First-principles data

compound & case & method & remark & ferroelectric modulation of the electron barrier height (polarisation away from minus towards the electrode) [eV] \\
\hline
a shorted capacitor of polar (Pca21) Hf0.5Zr0.5O2 (111) between Ru(0001) electrodes & 6 cation planes thick, ordered alloy, hcp Ru strained to fit the film, abrupt single-domain model, polarization counted from cubic fluorite, with 1/4 O added for each outermost cation at its top interface, at the bottom electrode & TASK on r²SCAN+rVV10 geometries & the same calculation in r2SCAN+rVV10 missed its lab check; includes any change in the interface's bonding & -0.22 \\
short-circuited Au(001)/BaTiO3(001)/Au(001) capacitor with a tetragonal P4mm film & 17 cation planes thick, ending in BaO, fcc Au strained to fit the film, abrupt single-domain model & LDA on r²SCAN+rVV10 geometries & the same calculation in r2SCAN+rVV10 missed its lab check; includes any change in the interface's bonding & 0.46 \\